Computed values

compound & space group & case & functional & remark & result \\
\hline
monoclinic TiGeO4(100) & C2/m, No. 12 & d_slab = 14.0 Å & TASK & - & ionization potential (IP) 6.33 eV \\
Pb2HgS3 & C2/m & (100) surface, 12.0 Å film & PBEsol & - & ionization potential (IP) 4.58 eV \\
cubic Sn7Ru3 & Im-3m, No. 229 & Pd dopant on a Ru site, 1/12 substitution & r²SCAN & - & substitution energy -0.75 eV \\
tetragonal NbTiZrSb & I4/mmm, No. 139 & - & PBEsol & - & bulk modulus K 133 GPa \\
orthorhombic PbO2(100) & Pnma, No. 62 & d_slab = 8.1 Å & r²SCAN & - & nearest-neighbor distance averaged over all atoms 2.183 angstrom; geometric slab thickness excluding atomic radii 6.196 angstrom; smallest interatomic separation 2.167 angstrom \\
monoclinic Hg4CdAs2I4 & P21, No. 4 & neutral missing Hg atom (site 4 of 4), 44-atom simulation cell, with respect to the elemental phases & optB88-vdW & doubtful: it includes the strain energy of another functional's geometry & formation energy E_f 1.66 eV \\
Ag2Te3Mo3O16 & C2 & neutral O vacancy (site 4 of 8), 24-atom cell, from the pure elements & LAK & doubtful: it includes the strain energy of another functional's geometry & formation energy E_f 3.13 eV \\
monoclinic NbTlOF4 & C2, No. 5 & Zr dopant on a Nb site, 1/4 substitution & HSE06 & doubtful: it includes the strain energy of another functional's geometry & substitution energy 1.16 eV \\
orthorhombic AgBa2O3 & Immm, No. 71 & - & HISS & - & density of states within about 0.4 eV of the Fermi energy 0.081 states/eV per atom; Voigt–Reuss–Hill shear modulus 42.32 GPa; polycrystalline Young's modulus (Hill) 109.9 GPa; Poisson's ratio (Voigt–Reuss–Hill average) 0.298 \\
tetragonal PtZr4Si & P4/mcc, No. 124 & neutral Pt antisite on the Zr site, 24-atom simulation cell & r2SCAN+rVV10+SOC & - & density of states within about 0.4 eV of the Fermi energy 0.817 states/eV per atom \\
trigonal CdPb2STe2(10-10) & P-3m1, No. 164 & d_slab = 11.3 Å & PBEsol & - & E_surf 0.42 J/m^2 \\
monoclinic ordered Cs0.5Rb1.5PdSe2 & Cm, No. 8 & - & SevenNet-l3i5+D3(BJ) (machine-learned potential) & - & formation energy from the elements -0.90 eV per atom \\
argyrodite Li6PO5Br & - & neutral Li self-interstitial, 52-atom simulation cell & HSE06 & doubtful: the moment doesn't fit the electron count, so bands are partly filled on this k-mesh & calculated width of the largest electronic gap close to E_F 6.579 eV; calculated electronic gap between occupied and empty levels 0.000 eV; net magnetic moment of the simulation cell (spin only) 0.750 μ_B; max. atomic spin moment m_s 0.007 μ_B \\
Co3Ni5 & P2/m & - & rev-vdW-DF2 & doubtful: it includes the strain energy of another functional's geometry & formation energy from the elements 0.00 eV per atom \\
orthorhombic CoHfSi3(010) & Cmmm, No. 65 & d_slab = 10.2 Å & HSE06 & - & electron work function 5.23 eV \\
YRhPtSi2 & I-4m2 & neutral Rh interstitial, 25-atom cell, from the pure elements & PET-MAD-S 1.6 (machine-learned potential) & - & formation energy E_f 2.07 eV \\